Calculated properties

PBEsol ΔSCF on r2SCAN+rVV10 geometries predicts that the Si(111) surface with each outermost Si atom capped by one H atom has a core-level Si 2p3/2 binding energy (interior line, about 4 Å deep, from the vacuum level, calibrated to one measured line) of 104.13 eV.

ωB97X-D3(BJ) gives gaseous c-C4F7 (name: heptafluorocyclobutyl radical) a shortest C-F bond length of 1.302 Å, a longest C-F bond length of 1.348 Å, a shortest C-C bond length of 1.493 Å and a longest C-C bond length of 1.575 Å.

transition-state theory on r2SCAN+rVV10 gives HfCl4 adsorbed on a full inhibitor layer of trimethoxy(phenyl)silane (bound by SiPh(OMe)3 + H* → SiC8H11O2* + CH4O; 2.1 per nm²) on amorphous SiO2 with 4.1 OH per nm² (1.45 nm² cell) (remark: not checked against measurements; one patch of a glass that a learned potential made; the slab has a lower form; with estimated vibrations) a Arrhenius activation energy of molecular desorption (250 °C) of 1.47 eV, a log10 of the prefactor of molecular desorption in s⁻¹ (250 °C) of 18.8, a log10 of the rate constant of molecular desorption in s⁻¹ (150 °C) of 1.3, a log10 of the rate constant of molecular desorption in s⁻¹ (250 °C) of 4.6 and a log10 of the rate constant of molecular desorption in s⁻¹ (350 °C) of 6.9.

ωB97M-V//ωB97X-D3(BJ) gives WH2⁻ formation by electron attachment to gas-phase WH2F with loss of a neutral fluorine atom (remark: not checked against measurements) a thermochemical threshold energy at 0 K of 5.13 eV.

DD-r2SCAN gives a substitutional fluorine impurity at the oxygen site next to the oxygen vacancy in monoclinic hafnium(IV) oxide in No. 14 (first O site 4-coordinate by Hf, mean 2.20 Å, second O site 3-coordinate by Hf, mean 2.08 Å, spin-only moments 0 μB (charge +1) and 1 μB (charge 0)) (remark: the host also self-traps holes; such values missed their lab check) a vertical emission energy if radiative (hole capture at charge 0) of 4.57 eV and a vertical photoionization energy (hole release from charge +1) of 6.30 eV.

optB88-vdW on rev-vdW-DF2 geometries gives an ordered monolayer of the phosphonic acid C4H11O3P (R-PO(OH)2 → RPO3* + H2, R = butyl) on bare Mo(110) surface (areal density 4.09 nm⁻², 2-molecule supercell) (remark: this kind of calculation missed its lab check; such changes were mostly too negative; noisy by about 0.05 eV) a change in work function on coating of -1.37 eV.

LAK on r2SCAN geometries gives an O atom (bonded to 2 In and 1 Zn; 2.16 Å from the defect) at interstitial H (charge +1; as a hydroxyl; nearest metals Ga at 2.4 Å, In at 2.7 Å, Zn at 2.9 Å, In at 2.9 Å and Zn at 3.2 Å) in low-density amorphous structure of InGaZnO4 at 4.75 grams per cubic centimetre (remark: such values missed their lab check; a learned potential made the glass) a quadrupole coupling C_Q of ¹⁷O of -3.19 MHz.

DD-PBE0 on HSE06 geometries predicts that B on Si's site next to C on N's site in beta-Si3N4 in P63/m (charge -1, spin 1/2, on the N site with 3 Si at a mean 1.73 Å, about Cs symmetry, nucleus: Si with 3 N at 1.74 to 1.76 Å and 1 C at 1.82 Å, 1.82 Å from the atom with the most spin, mean of 2 alike) (remark: the isotropic part lacks core polarization) has an isotropic ²⁹Si hyperfine coupling a of 42.9 MHz and an axial ²⁹Si hyperfine coupling b (A∥ = a + 2b) of -2.07 MHz.

a mean-field microkinetic model on optB88-vdW//rev-vdW-DF2 (worse than guessing on published processes) predicts that Ru growth on Ru(10-11) by thermal ALD, half-cycle A: RuO4, half-cycle B: H2 (doses: 10 Pa for 2 s then 100 Pa for 10 s, with 5 s purges) (remark: this model missed its lab check) has a lowest temperature of the ALD window (scanned from 50 to 400 °C) of 150 °C and a highest temperature of the ALD window (scanned from 50 to 400 °C) of 400 °C.

r2SCAN+rVV10 predicts that polar orthorhombic (Pca21) ZrO2 with Ge on 6.25% of the cation sites, with the dopants filling adjacent cation planes in turn, normal to the polar phase's c axis (stress-free, Zr30Ge2O64 cell, uniform polarization reversal with oxygen crossing the cation planes, through Pbcm) (remark: this method missed its lab check; real films switch at far lower fields) has an intrinsic coercive field from the path's steepest slope (forward) of 15.3 MV/cm and an intrinsic coercive field from the path's steepest slope (backward) of 15.2 MV/cm.

DFT-r2SCAN predicts that Ir self-diffusion along the coincidence interface of Ir(111) with Si-terminated 3C-SiC(111) (matched at 4:3 surface cells, rotated by 30°, SiC strained by 1.9% and 1.9%) (remark: this method missed its lab check; an idealized interface) has an activation energy including any defect formation (along [-101]) of 3.79 eV, an activation energy including any defect formation (along [1-21]) of 3.79 eV and an activation energy in the easiest direction minus the bulk's of -0.54 eV.

harmonic transition-state theory on optB88-vdW//rev-vdW-DF2 predicts that the H-transfer step from adsorbed CH3C to the Ir(111) surface, CH3C* → CH2C* + H* (remark: the same calculation in rev-vdW-DF2 missed its lab check on barriers) has a log10 of the forward rate constant in s⁻¹ (200 °C) of 3.0, a log10 of the forward rate constant in s⁻¹ (300 °C) of 4.7, a log10 of the forward rate constant in s⁻¹ (400 °C) of 5.9 and a log10 of the backward rate constant in s⁻¹ (300 °C, per site at unit coverages) of 6.4.

r2SCAN+rVV10 predicts that a freestanding (-101)-oriented monoclinic Hf0.5Zr0.5O2 (P21/c) thin film with a thickness of 8 cation layers (Hf and Zr on alternating planes, each surface covered with 3 H2O per 35 Å² cell) (remark: not checked against measurements; sensitive to the arrangement of H; the k-mesh can miss a band edge) has an ionisation energy (mean of both faces) of 6.39 eV, an electron affinity (mean of both faces) of 1.98 eV and a calculated band gap (counting any surface states) of 4.41 eV.

r2SCAN+rVV10 predicts that the reaction AlMe3 → AlMe2* + Me* (dissociative adsorption) on Rh(111) clean surface (surface cell area 0.99 nm²) (remark: r2SCAN+rVV10's magnetism here may be an artefact) has a Al-C distance at the transition state (a bond that the reaction breaks) of 2.50 Å and a lower bound on the transition state's imaginary frequency of 66 cm-1.

PBEsol ΔSCF on r2SCAN+rVV10 geometries gives a surface Al atom (bonded to F and 3 O; 1.6 Å below the adsorbate-free surface's top heavy atom) beside intact adsorbed HBr on am-Al2O3 with a surface F concentration of 7.2 at./nm² (θ = 0.90 nm⁻²) (remark: its lab check passed, but had no case like this; one small patch, and a learned potential made the glass; the surface is metastable, as it has a lower form; a bond of the surface opens) a core-level Al 2p3/2 binding-energy shift (relative to the substrate's own line) of -0.15 eV.

rev-vdW-DF2//r2SCAN+rVV10 gives the etch step Cl2(g) → Cl (held as an anion, near the surface but with no covalent bond to it) + Cl (on 1 S) (Cl2 breaking its Cl-Cl bond) on monolayer MoS2 (surface unit cell of 1.40 nm²) (remark: not checked against measurements) an adsorption energy before reaction (negative if bound) of -0.27 eV and a reaction energy (from the separated reactants to the product) of 0.76 eV.